First-principles data

At the HSE06 level, V_O near the interface of orthorhombic HfO2 with its (100) face on amorphous SiO2 (4.5 Å into the orthorhombic HfO2 from interface 1, at a site bonded to 3 Hf) (remark: one site in one model; this method missed its lab check) shows a thermodynamic transition level (+1/0) with respect to the valence band maximum of orthorhombic HfO2 of 4.22 eV, a trap depth ε(+1/0) below the o-HfO2 CBM of 1.81 eV, a defect level (+1/0) above EV of a-SiO2 of 4.80 eV, a (+1/0) charge transition level below the CBM of amorphous SiO2 of 2.67 eV, a thermodynamic transition level (0/-2) with respect to the valence band maximum of orthorhombic HfO2 of 5.34 eV and a trap depth ε(0/-2) below the o-HfO2 CBM of 0.69 eV.